γ-MoC, -2% (0001) biaxial strain
functional: DFT-r2SCAN
lowest optical phonon at the zone centre (negative if imaginary): 527.3 cm⁻¹